Simulation summary

r2SCAN+U predicts that Na3Ca2UO6 [C2/m] has a Vzz(Ca) of 2.38 ×10²¹ V/m², a (Vxx − Vyy)/Vzz at the Ca site of 0.10, a size of the Ca NMR quadrupolar coupling CQ of 2.35 MHz and a frequency of the uppermost Ca NQR line of 0.503 MHz.